Calculated properties

crystal, case, functional, remark, "difference in vacancy-mediated diffusion activation energy from Mo self-diffusion, taken as barrier difference less vacancy binding energy [eV]"
P_Mo in a-Mo2C, average over sites, RPBE on r2SCAN geometries, not checked against measurements; a learned potential made the glass; some hops end in hardly any well; some hops differ from the host atom's; sites were chosen for an easy hop of the host's atom, 0.62
Sb on Mo's site in amorphous Mo2C, mean over sites, RPBE on r2SCAN geometries, not checked against measurements; a learned potential made the glass; some hops differ from the host atom's; only 2 sites gave a value; sites were chosen for an easy hop of the host's atom, -0.75